Computed values

symmetric tilt grain boundary in hcp Os with tilt axis [1-100] and grain boundary plane (11-21) / DFT (r2SCAN) / minimum Os-Os distance: 2.58 Å